clean Ru(0001) slab versus a β-Si3N4(0001) slab with mixed termination (6.0 OH + 6.0 NH per nm²), initial uptake of bis(ethylcyclopentadienyl)ruthenium after the inhibitor (dimethylamino)trimethylsilane (100 Pa; a layer with a one-molecule gap in each cell wherever it stays), precursor partial pressure 10 Pa
functional: transition-state theory on rev-vdW-DF2//r2SCAN+rVV10 (no better than guessing on published processes)
remark: this method missed its lab check on sticking probabilities; first steps on ideal surfaces, not a film's selectivity; the slab has a lower form; this approach missed its lab check on selectivity; uptake on Ru(0001) may be too high; uptake on hydroxylated Si3N4 is rough
decades of uptake selectivity, Ru(0001) over hydroxylated Si3N4, at 150 °C: 19.1
decades of uptake selectivity, Ru(0001) over hydroxylated Si3N4, at 250 °C: 15.2
decades of uptake selectivity, Ru(0001) over hydroxylated Si3N4, at 350 °C: 12.6